crystal & symmetry & case & method & remark & result \\
\hline
beta-Ga$_2$O$_3$ & #12 & Mo-on-Ga substitution (MoGa), 4-coordinate Ga site, mean Ga–O bond length 1.84 Å, spin-only moments 0 μB (charge +3) and 1 μB (charge +2), charge +2 in a higher-lying local minimum & HISS & - & mass-weighted displacement ΔQ between the charge states (+3/+2) 2.92 amu^½ Å; largest displacement of an atom between the charge states (+3/+2) 0.21 Å \\
diamond cubic Si & - & interstitial Si complexed with a Ge substitutional (Si$_{i}$–Ge$_{Si}$), spin state with total moment 1 μB for defect charge +1 and 0 μB for defect charge 0, metastable form of the defect at charge +1 & DD-r²SCAN & it has rearranged away from the named sites; one charge is never the lowest (negative U) & mass-weighted displacement ΔQ between the charge states (+1/0) 4.75 amu^½ Å; largest displacement of an atom between the charge states (+1/0) 0.62 Å \\
β-Si3N4 & P63/m & interstitial O next to interstitial O, net spin 1 μB at charge -1 and 0 μB at charge -2 & hybrid DFT (HSE06) & - & mass-weighted displacement ΔQ between the charge states (-1/-2) 3.12 amu^½ Å; largest displacement of an atom between the charge states (-1/-2) 0.47 Å \\
zincblende InP & #216 & Rh-on-In substitution (RhIn), total magnetic moment 2 μB for q = 0 and 3 μB for q = -1 & HISS & the spin is unsure & mass-weighted displacement ΔQ between the charge states (0/-1) 2.49 amu^½ Å; largest displacement of an atom between the charge states (0/-1) 0.14 Å \\
anatase TiO$_2$ & - & Fe-on-Ti substitution (FeTi), total magnetic moment 5 μB for q = -1 and 4 μB for q = -2 & DFT (r2SCAN) & one charge would lose its carrier to a band; depends on the cell's size & mass-weighted displacement ΔQ between the charge states (-1/-2) 0.35 amu^½ Å; largest displacement of an atom between the charge states (-1/-2) 0.02 Å \\
α-quartz SiO$_2$ & - & O vacancy defect complexed with a Mg-on-Si substitution (VO–MgSi), spin state with total moment 0 μB for defect charge +2 and 1 μB for defect charge +1, metastable form of the defect at charge +1 & DD-r²SCAN & it has rearranged away from the named sites; an unsure charge correction & mass-weighted displacement ΔQ between the charge states (+2/+1) 10.62 amu^½ Å; largest displacement of an atom between the charge states (+2/+1) 1.13 Å \\
cubic Sc2O3 & Ia-3 & vacancy of Sc, on the Sc site with 6 O neighbours at a mean 2.12 Å, net spin 0 μB at charge -1 and 1 μB at charge -2, in a metastable form at charge -2 & DD-r²SCAN & one charge is never the lowest (negative U) & mass-weighted displacement ΔQ between the charge states (-1/-2) 5.23 amu^½ Å; largest displacement of an atom between the charge states (-1/-2) 0.81 Å \\
4H-SiC & - & interstitial H atom complexed with a P-on-C substitution (H$_{i}$–P$_{C}$), C k-site, spin moment 1 μB at q = +1, 0 μB at q = 0, not the ground-state structure at q = +1 but a metastable one & DFT (r2SCAN) & one charge is never the lowest (negative U) & mass-weighted displacement ΔQ between the charge states (+1/0) 0.86 amu^½ Å; largest displacement of an atom between the charge states (+1/0) 0.13 Å \\
wurtzite GaN & P63mc & Al on Ga's site next to a vacancy of N, net spin 1 μB at charge +2 and 0 μB at charge +1 & HISS & one charge is never the lowest (negative U); the pair isn't bound at some charges & mass-weighted displacement ΔQ between the charge states (+2/+1) 3.40 amu^½ Å; largest displacement of an atom between the charge states (+2/+1) 0.21 Å \\
HfZrO$_4$ & #7 & interstitial H atom complexed with a C-on-O substitution (H$_{i}$–C$_{O}$), 1Hf+2Zr-coordinated O site (mean 2.11 Å), net spin polarization 0 μB in the +1 charge state and 1 μB in the 0 charge state & DFT (r2SCAN) & one charge is never the lowest (negative U) & mass-weighted displacement ΔQ between the charge states (+1/0) 4.64 amu^½ Å; largest displacement of an atom between the charge states (+1/0) 0.66 Å \\
diamond-cubic Ge & #227 & N substitutional complexed with a B substitutional (NGe–BGe), total magnetic moment 0 μB for q = 0 and 1 μB for q = -1 & DD-r²SCAN & the pair isn't bound at some charges & mass-weighted displacement ΔQ between the charge states (0/-1) 1.16 amu^½ Å; largest displacement of an atom between the charge states (0/-1) 0.10 Å \\
interstitial O near the interface of SiO$_2$ on Si$_{0.75}$Ge$_{0.25}$(110) strained to Si & - & Si$_{0.75}$Ge$_{0.25}$, 0.3 Å from interface 1, bonding to Si: 2 at charge 0, 2 at charge -2 & hybrid DFT (HSE06) & one site in one model; one charge is only metastable; this method missed its lab check; includes rebonding & mass-weighted displacement ΔQ between the charge states (0/-2) 11.3 amu^½ Å \\
C & Fd-3m & Pd on C's site, net spin 3 μB at charge -1 and 2 μB at charge -2 & DFT (r2SCAN) & one charge would lose its carrier to a band & mass-weighted displacement ΔQ between the charge states (-1/-2) 1.16 amu^½ Å; largest displacement of an atom between the charge states (-1/-2) 0.10 Å \\
A-type La$_2$O$_3$ & - & Co-on-La substitution (CoLa), total magnetic moment 5 μB for q = +3 and 6 μB for q = +2 & HISS & the same atoms are lower as another defect; may be a broken-symmetry spin state; the spin is unsure & mass-weighted displacement ΔQ between the charge states (+3/+2) 3.71 amu^½ Å; largest displacement of an atom between the charge states (+3/+2) 0.22 Å \\
bixbyite In2O3 & Ia-3 & Se on O's site, net spin 0 μB at charge +6 and 1 μB at charge +5 & hybrid DFT (HSE06) & it has rearranged away from the named sites; one charge is never the lowest (negative U); an unsure charge correction & mass-weighted displacement ΔQ between the charge states (+6/+5) 7.58 amu^½ Å; largest displacement of an atom between the charge states (+6/+5) 1.30 Å \\
cubic GaAs & - & interstitial H atom complexed with an As vacancy defect (H$_{i}$–v$_{As}$), total magnetic moment 1 μB for q = +1 and 0 μB for q = 0 & DD-r²SCAN & one charge is never the lowest (negative U) & mass-weighted displacement ΔQ between the charge states (+1/0) 10.41 amu^½ Å; largest displacement of an atom between the charge states (+1/0) 0.91 Å \\